Computed values

Task: estimate the a mean-field microkinetic model on rev-vdW-DF2 (worse than guessing on published processes) result for thermal ALD of Rh on Rh(111) from Rh(Me-amd)(CO)2, then CH3CH2OH (doses: 10 Pa for 2 s then 100 Pa for 10 s, with 5 s purges, Me-amd: N,N'-dimethylacetamidinate) (remark: this model missed its lab check; the model has no sink for the precursor's carbon, so any that stays limits growth; no growth of Rh, with solid C favoured; that may be false, as this functional puts deposition too far uphill).
Answer: net Rh growth per cycle (100 °C) 0.00 atoms/nm² and net Rh growth per cycle (200 °C) 0.017 atoms/nm²